Al2O3 layer on the (0001) surface of GaN, O atom (bonded to 3 Al at 1.75 to 1.92 Å; 2.6 Å from the defect's centre; 2.8 Å into the amorphous Al2O3 from the interface at the Ga face (0001) of GaN) at an O vacancy with added 2 F (charge 0; 0.7 Å into the amorphous Al2O3 from the interface at the Ga face (0001) of GaN) in a stack | HSE06 ΔSCF (remark: atoms' shifts narrowly missed their lab check; one small model of the interface; the glass has partly ordered) | O 1s XPS peak shift toward higher binding energy from the average position inside the amorphous Al2O3 before the defect is introduced: -0.02 eV
amorphous In-Ga-Zn-O (In:Ga:Zn = 3:2:1), O atom (bonded to 1 In, 1 Ga and 2 Zn; 3.29 Å from the defect) at an O vacancy holding one H (charge +1; as H on metal; the missing O was bonded to 2 In, 1 Ga and 1 Zn; nearest metals Ga at 1.9 Å, Zn at 2.1 Å, In at 2.3 Å, In at 2.7 Å and In at 3.2 Å) | r²SCAN (remark: not checked against measurements; a learned potential made the glass; without the cell's charged background, about 0.2 eV higher per unit of positive charge; with the core hole its sign may differ) | initial-state O 1s core-level shift (CLS) from the mean O binding energy in the defect-free film: 0.56 eV | initial-state ΔBE(O 1s) vs. the same atom without the defect: 0.05 eV